Simulation summary

r2SCAN+rVV10//rev-vdW-DF2 predicts that the reaction Co(acac)2* + H* → Co(acac)* + Hacac* on Co(0001) (Hacac: acetylacetone (enol), acac: acetylacetonate) (remark: this method puts whole depositions too far uphill; its magnetic state may differ from rev-vdW-DF2's) has a ΔE_rxn (species adsorbed separately) of 0.94 eV.

RPBE//rev-vdW-DF2 gives dissociation of adsorbed SiH₂F₂ into adsorbed SiH₂F and an adsorbed F atom on Si-terminated IrSi(011) (axes b < a < c) (remark: not checked against measurements) a ΔE_rxn (species adsorbed separately) of -1.33 eV.

rev-vdW-DF2//r2SCAN+rVV10 gives the reaction MoO2Cl2 → MoO2Cl* + Cl* at a full inhibitor layer of aniline (bound by aniline → C6H6N* + ½ H2; 2.0 per nm²), less one molecule per cell, on bare tungsten(110) (1.48 nm² supercell) (remark: not checked against measurements) a ΔE_rxn (separated reactants → adsorbed products) of -4.91 eV.

RPBE//rev-vdW-DF2 gives the reaction Mo(CH3C(CH2)(CH3)N)* → Mo* + CH3C(CH2)(CH3)N* on Si-terminated hexagonal MoSi2(10-11) (remark: this method puts whole depositions too far uphill) a ΔE_rxn (species adsorbed separately) of 1.00 eV.

rev-vdW-DF2//r2SCAN+rVV10 gives the reaction CF3C2H4SH → C3H4F3S* + H* (by S-H scission) on amorphous HfO₂ with 6.7 OH per 100 Å² of surface (1.19 nm² supercell) (remark: not checked against measurements; one patch of a glass that a learned potential made; the product is barely a minimum) a ΔE_rxn (separated reactants → adsorbed products) of -0.75 eV.

RPBE//rev-vdW-DF2 gives the reaction cyclo[CCHCHCHCH]* → cyclo[CCCHCHCH]* + H* on Mo(110) (remark: not checked against measurements) a ΔE_rxn (species adsorbed separately) of -0.50 eV.

rev-vdW-DF2 gives the dissociation of adsorbed NH₃ into adsorbed NH₂ and H on the Al/Ni-terminated NiAl(110) surface (remark: not checked against measurements) a ΔE_rxn (species adsorbed separately) of 0.12 eV.

optB88-vdW//rev-vdW-DF2 gives Mo(NH)F* → MoNF* + H* on the Mo/N-terminated β-Mo₂N(001) surface (remark: this method puts whole depositions too far uphill) a ΔE_rxn (species adsorbed separately) of 0.19 eV.

RPBE//rev-vdW-DF2 predicts that the dissociation of adsorbed SiHI₂ into adsorbed SiI₂ and adsorbed H on the Ru/Si-terminated (110) surface of CsCl-type RuSi (remark: not checked against measurements) has a ΔE_rxn (species adsorbed separately) of 0.58 eV.

rev-vdW-DF2//r2SCAN+rVV10 gives the reaction N-H* + Mo(NtBu)2(NMe2)2 → N-Mo(NtBu)2(NMe2)* + HNMe2 (Mo(NtBu)2(NMe2)2 = bis(tert-butylimido)bis(dimethylamido)molybdenum) on amorphous Si₃N₄ with 4.3×10¹⁴ cm⁻² NH₂ and 4.3×10¹⁴ cm⁻² NH (2.33 nm² supercell) (remark: not checked against measurements; its edge-sharing tetrahedra may be unusually reactive; one patch of a glass that a learned potential made; the slab has a lower form) a ΔE, separated reactants → separated products of -0.62 eV.

rev-vdW-DF2 gives the elementary step cyclo[C(O)CH₂CHCHCHCH₂CH₂CH]* + O* -> cyclo[C(O)CH₂CHCHCHCHCH₂CH]* + OH* on the Cu(111) surface (remark: not checked against measurements) a ΔE_rxn (species adsorbed separately) of -0.32 eV.

optB88-vdW//rev-vdW-DF2 predicts that the reaction Al(CH3CH(CH2)CH3)3Cl* + TiCl3* → Al(CH3CH(CH2)CH3)2Cl* + Ti(CH3CH(CH2)CH3)Cl3* on Al-terminated γ-TiAl(110) (remark: this method puts whole depositions too far uphill) has a ΔE_rxn (species adsorbed separately) of -0.48 eV.

rev-vdW-DF2 predicts that the dissociation of adsorbed CH₂NH into adsorbed CH₂N and H on the Al/Co-terminated CoAl(110) surface (remark: not checked against measurements) has a ΔE_rxn (species adsorbed separately) of -0.60 eV.

rev-vdW-DF2//r2SCAN+rVV10 gives the reaction O-H* + Hf(NEtMe)4 → O-Hf(NEtMe)3* + HNEtMe (Hf(NEtMe)4 = tetrakis(ethylmethylamido)hafnium) on amorphous Al₂O₃ with 7.2 OH per 100 Å² of surface (2.22 nm² supercell) (remark: not checked against measurements; one patch of a glass that a learned potential made; the slab has a lower form) a ΔE_rxn (separated reactants → adsorbed products) of -1.71 eV, a ΔE, separated reactants → separated products of -1.66 eV and a byproduct desorption energy, E_des of 0.05 eV.

ωB97M-V//r2SCAN+rVV10 with a CCSD(T) cluster correction predicts that the reaction O-Sn(NMe2)3* + OH → O-Sn(NMe2)2(OH)* + NMe2 (ligand's substitution by a radical; following O-H* + Sn(NMe2)4 → O-Sn(NMe2)3* + HNMe2; the grafted Sn is bonded to one O of the surface) on hydroxylated (101) surface of α-cristobalite SiO₂, 4.9 OH nm⁻², all single silanols (1.63 nm² surface cell) (remark: not checked against measurements) has an energy of reaction between isolated reactants and isolated products of -1.15 eV, a reaction energy excluding product desorption (separated reactants to adsorbed products) of -1.80 eV and an E_des (product) of 0.65 eV.

optB88-vdW//rev-vdW-DF2 predicts that the reaction Si₃H₈* + F* → SiH₃SiH₂SiH₂* + HF* on Si-terminated C54-TiSi₂(111) (remark: not checked against measurements) has a ΔE_rxn (species adsorbed separately) of 0.90 eV.

r2SCAN+rVV10//rev-vdW-DF2 gives the elementary step CHNC(CH₃)NC* + * → CNC(CH₃)NC* + H* on Rh(111) (remark: not checked against measurements; the slab's lower magnetic state isn't used) a ΔE_rxn (species adsorbed separately) of -0.38 eV.

RPBE//r2SCAN+rVV10 predicts that the etch step (*Cl)2(*O)(*OH)TiCl2 → the surface without it + TiCl4(g) (TiCl4 leaving; once the site has reacted with 4 HCl) on bare anatase TiO₂ (101) slab (1.16 nm² surface cell) (remark: not checked against measurements) has a reaction energy including product desorption of -0.23 eV, a surface reaction energy before product desorption of 0.18 eV and a reaction energy of the product desorption step of -0.41 eV.

r2SCAN+rVV10//rev-vdW-DF2 predicts that cleavage of hydrogen from surface-bound Ti(C₂H₅)F₃, with Ti(C₂H₄)F₃ and H both staying adsorbed, on Al₃Ti(110) terminated by aluminum (remark: this method puts whole depositions too far uphill) has a ΔE_rxn (species adsorbed separately) of 0.45 eV.

RPBE//rev-vdW-DF2 gives decomposition of adsorbed CHCCHC to adsorbed CCHC and adsorbed CH on the Ir(111) surface (remark: not checked against measurements) a ΔE_rxn (species adsorbed separately) of -0.05 eV.

rev-vdW-DF2 predicts that the reaction Ta((CH3)3CN)(N(CH3)2)3* + H* → Ta((CH3)3CN)(N(CH3)2)2* + HN(CH3)2* on N-terminated ε-TaN(10-11) (remark: this method puts whole depositions too far uphill) has a ΔE_rxn (species adsorbed separately) of -1.08 eV.

r2SCAN+rVV10 gives the reaction [C2H5O]* + Ru(chd)(CO)3 → [C2H5O]Ru(chd)(CO)2* + CO (Ru(chd)(CO)3 = tricarbonyl(1,3-cyclohexadiene)ruthenium) at a full inhibitor layer of ethanol (bound by EtOH → C2H5O* + ½ H2; 5.7 per nm²), less one molecule per cell, on bare ruthenium(0001) (1.57 nm² supercell) (remark: not checked against measurements; a spectator ligand has slipped on or left its metal) a ΔE_rxn (separated reactants → adsorbed products) of -2.19 eV and a ΔE, separated reactants → separated products of -0.09 eV.

RPBE//rev-vdW-DF2 gives the reaction W((CH3)3CN)2(N(CH3)2)2* → W((CH3)3CN)2(N(CH3)2)* + N(CH3)2* on Si-terminated tetragonal WSi2(112) (remark: this method puts whole depositions too far uphill) a ΔE_rxn (species adsorbed separately) of -1.41 eV.

HSE06-D3(BJ)//r2SCAN+rVV10 predicts that the reaction Ru(EtCp)* + H2 → RuH* + EtCpH on amorphous WO3 with 4.1 OH per nm² (a model of tungsten's native oxide), carrying the product of O-H* + Ru(EtCp)2 → O-Ru(EtCp)* + EtCpH (1.46 nm² supercell) (remark: not checked against measurements; one patch of a glass that a learned potential made; the reference surface relaxed to a lower form) has a ΔE, separated reactants → separated products of 3.11 eV.